Computed values

According to DFT (LDA), Pb incorporated on the In sublattice (Pb_In) in InLiO (space group Cmmm) (ε_biaxial = -0.8%, strain plane (110) in the ordered-cell basis, doping level 1/8) has an a of 4.112 Å, a lattice parameter b of 4.243 Å, a unit-cell parameter c of 4.388 Å, an avg. dopant–NN distance (2 neighbors) of 2.289 Å and an atomic volume change ΔΩ/Ω0 of 1.141 %.
At the DFT (r2SCAN) level, a neutral O vacancy defect (Vac_O) (site 3 of 4) in SnSiO4 (space group Pc) (calculated in a cell of 24 atoms) shows a greatest distance moved by any host atom of 0.507 Å.
According to DFT (PBE), WTiO4 (space group Pmmm) has a formation enthalpy of -2.52 eV atom⁻¹.
At the DFT (r2SCAN) level, SnGe4STe4 (space group R3m) (remark: doubtful: it includes the strain energy of another functional's geometry) shows a formation enthalpy of -0.09 eV atom⁻¹.